DFT results

[r²SCAN] monoclinic SrGeSb2O8 in C2/m: Debye temperature from elastic wave velocities = 357.7 K
[GGA-PBEsol] cubic Nb in Im-3m, -0.8% biaxial strain in the (110) plane: computed bandgap energy = 0.00 eV; vs lab value: unstrained Nb (Im-3m): band gap 0 eV (a metal, no gap)
[BEEF-vdW] cubic NaSrGeNbO6 in F-43m: lowest optical-branch frequency at the BZ center (negative for an imaginary mode) = -83.13 cm-1
[r²SCAN] tetragonal InTiPt6 in P4/mmm, on the lattice of CaTiPt6: density of electronic states g(E) within roughly 0.2 eV on either side of the Fermi level = 0.530 states/eV per atom
[GGA-PBEsol] monoclinic Li2In2Te3S in C2: average distance from the Li site to the atoms in its nearest-neighbour shell = 2.399 Å
[HSE] tetragonal Ir4Rh4Zn4Al3Ge in P-42m: density of electronic states g(E) within roughly 0.4 eV on either side of the Fermi level = 0.188 states/eV per atom
[r²SCAN] cubic BaMgBiTaO6 in F-43m: E_form = -2.64 eV/atom
[GGA-PBEsol] CoRuAgCu in Pmm2: density of electronic states g(E) within roughly 0.2 eV on either side of the Fermi level = 1.072 states/eV per atom, mean magnitude of the group velocity on the Fermi surface = 2.886 10⁵ m/s, spin polarization P close to the Fermi level = -41.55 %, Voigt–Reuss–Hill shear modulus = 60.04 GPa, Hill Young's modulus E_H = 163.4 GPa, maximum atom-resolved spin moment = 1.559 μB
[r2SCAN+rVV10] C3H5ClN2S in P21/c: E_form = -0.17 eV/atom
[GGA-PBEsol] orthorhombic MnFe5PtCo in Amm2: average volume per atom = 11.8 A^3/atom
[CHGNet 0.3.0 (machine-learned potential)] cubic LaAlF6 in Fm-3m, +2% uniaxial strain along [110], other dimensions held: elastic strain energy = 1.959 meV/atom, σ (uniaxial, tension positive) = 1.646 GPa
[HSE] monoclinic K3NaAg2SbBi in Pm, Pm order with 48% unlike pairs (remark: doubtful: a label or description may not fit the structure that was computed): computed bandgap energy = 1.27 eV